Computed values

A C atom (in a molecule with no bond to the surface; bonded to 3 H and C) of intact adsorbed EtCOOH on α-cristobalite SiO2(101) with 2.4 OSiMe3 and 2.4 OH per nm² (coverage 0.61 per nm²) was studied in PBEsol ΔSCF on r2SCAN+rVV10 geometries (remark: not checked against measurements; one of several forms of this termination; at best metastable, as a reacted form is lower), where its core-level C 1s binding-energy shift (relative to C bonded to 3 H and C in gaseous EtCOOH) equals -0.99 eV.